Simulation summary

When tetrakis(dimethylamido)zirconium adsorbed on a full inhibitor layer of bis(dimethylamino)dimethylsilane (bound by SiMe2(NMe2)2 + H* → SiC4H12N* + C2H7N; 2.3 per nm²) on hydroxylated m-ZrO2(-111) with 4.5 bridging OH/nm² (surface cell area 1.33 nm²) is calculated with ωB97M-V//r2SCAN+rVV10 (remark: not checked against measurements; the reference layer relaxed to a lower form), the molecular adsorption energy, E(surface + molecule) − E(surface) − E(molecule) is -0.70 eV.
We ran DFT (r2SCAN) on a Ga atom (bonded to 4 O; 3.88 Å from the defect) at an O vacancy holding two H (charge 0; as two H on metals; the missing O was bonded to 2 In and 2 Zn; nearest metals Zn at 1.8 Å, In at 2.2 Å, In at 2.4 Å, Zn at 3.0 Å and Ga at 3.4 Å) in a-InGaZnO (In:Ga:Zn = 1:1:2) (remark: not checked against measurements; a learned potential made the glass; with the core hole its sign may differ) and found that its initial-state contribution to the Ga 1s binding energy shift from the average over Ga atoms in the defect-free film is -0.42 eV and its initial-state ΔBE(Ga 1s) vs. the same atom without the defect is 0.02 eV.
We ran scalar-relativistic r2SCAN on a free pair of neutral boron and rhodium atoms (pair potential normalized to the Coulomb repulsion of the bare nuclei, lowest electronic state obtained) (remark: not checked against measurements) and found that its φ(r = 0.9 Å) is 0.0136, its φ(r = 1 Å) is 0.00789, its φ(r = 1.1 Å) is 0.00406, its φ(r = 1.2 Å) is 0.00149, its φ(r = 1.3 Å) is -0.000245 and its φ(r = 1.4 Å) is -0.00140.
When a Si atom (bonded to 1 H at 1.62 Å, 2 O at 1.70 Å and 2 Si at 2.36 to 2.42 Å; bonded to the added H; 0.6 Å into the Si from the interface) at interstitial H (charge -1; 1.4 Å into the Si from the interface) in a stack of Si4O5N2 film on the Si(001) substrate is calculated with r2SCAN ΔSCF on HSE06 geometries (remark: atoms' shifts narrowly missed their lab check; one small model of the interface; the frozen core made Si's shifts 12% too large in test molecules), the Si 2p core-level binding-energy shift ΔEB from the average peak position inside the pristine silicon is 0.84 eV.
When adsorbed Mo(C6H6) on Mo(111) is calculated with rev-vdW-DF2, the q_ads (Bader) is -0.08 e, the change in work function due to adsorption of one adsorbate per 1.2 nm² is -0.54 eV and the ω_max of the adsorbate (harmonic) is 3105 cm^-1.
When the gas-phase dissociative electron attachment e⁻ + HfCl(OEt) → Hf(OEt) + Cl⁻ is calculated with ωB97M-V//ωB97X-D3(BJ) (remark: not checked against measurements; the spin-orbit correction may lower a closed shell slightly too much), the thermochemical threshold Eth(0 K) is 1.67 eV.
We ran r2SCAN-D4//ωB97X-D3(BJ) on gaseous FeCp(OH) (name: (cyclopentadienyl)(hydroxo)iron) (remark: not checked against measurements) and found that its ionization energy without geometry relaxation is 7.67 eV, its electron affinity at the fixed neutral geometry is 0.61 eV, its adiabatic electron affinity EA_ad is 0.71 eV and its negative-ion vertical detachment energy is 0.88 eV.
We ran rev-vdW-DF2 on CH2C(a) → CHC(a) + H(a) on the Si-terminated (10-12) face of TaSi2 (remark: this method missed its lab check; the surface itself rearranges) and found that its energy barrier for the surface reaction from the adsorbed initial state is 1.13 eV.
When an O atom (bonded to 1 In and 3 Zn; 3.89 Å from the defect) at an O vacancy (charge +2; the missing O was bonded to 1 In, 1 Ga and 2 Zn; nearest metals In at 2.2 Å, Zn at 2.6 Å, Zn at 2.8 Å, Ga at 2.9 Å and Zn at 3.0 Å) in a-InGaZnO (In:Ga:Zn = 5:1:6) is calculated with DFT (r2SCAN) (remark: not checked against measurements; a learned potential made the glass; the structure isn't a minimum in HSE06; without the cell's charged background, about 0.2 eV higher per unit of positive charge; with the core hole its sign may differ), the initial-state contribution to the O 1s binding energy shift from the average over O atoms in the defect-free film is 0.23 eV and the initial-state ΔBE(O 1s) vs. the same atom without the defect is -0.20 eV.
We ran DFT (r2SCAN) on the Si vacancy on the Lu/Si-terminated (001) surface of CrB-type LuSi (surface reconstruction not considered) (remark: not checked against measurements; may include the magnetism of the slab's underside; uses lower magnetic states in which it wasn't relaxed; this ideal face wouldn't be stable in equilibrium) and found that its 300 °C effective formation energy referred to the bulk crystal at stoichiometry is 0.98 eV.
When the aqueous half-reaction [MoOF5]²⁻ + H⁺ + e⁻ ⇌ [MoF5(OH)]²⁻ is calculated with ωB97M-V/C-PCM//B3LYP-D4 with no outer waters (remark: the same calculation in ωB97M-V/SMD missed its lab check), the standard reduction potential E° versus the standard hydrogen electrode is -0.23 V.
When the reactant complex of the gas-phase ligand exchange Ru(C2H5)Cp(CO)2 + Al(CH3)2Cl → RuCpCl(CO)2 + Al(C2H5)(CH3)2 (multiplicity = 1) is calculated with PBE0-D3(BJ)//ωB97X-D3(BJ) (remark: not checked against measurements), the enthalpy at 298 K with respect to the infinitely separated reactants is -45.6 kJ/mol.
We ran PBEsol ΔSCF on HSE06 geometries on an N atom (bonded to 3 Si at 1.68 to 1.75 Å; 3.9 Å into the amorphous Si3N4 from the interface) in a stack of a-Al2O3/a-Si3N4 stack (remark: atoms' shifts narrowly missed their lab check; one small model of the interface) and found that its N 1s binding energy shift relative to the average inside the amorphous Si3N4 is 0.13 eV, its initial-state component of the nitrogen 1s chemical shift from the mean peak position inside the amorphous Si3N4 is 0.22 eV and its N 1s final-state shift vs. the mean BE inside the a-Si3N4 layer is -0.09 eV.
When the gas-phase dissociation Ir(cod) → Ir + cod (cod: 1,5-cyclooctadiene) is calculated with r2SCAN-D4//ωB97X-D3(BJ) (remark: not checked against measurements; includes a large, rough spin-orbit shift), the dissociation energy at 0 K is 3.54 eV.
We ran PBE0-D3(BJ)//ωB97X-D3(BJ) on the gas-phase dissociation WO2Et2 → W(O)Et2 + O (remark: not checked against measurements; a ground state's spin is unsure) and found that its dissociation energy at 0 K is 7.56 eV.
We ran ωB97X-D3(BJ) on gaseous AlMe(SiH3)⁻ (singlet, anion of: methyl(silyl)aluminium) and found that its zero point energy (ZPE) is 1.556 eV.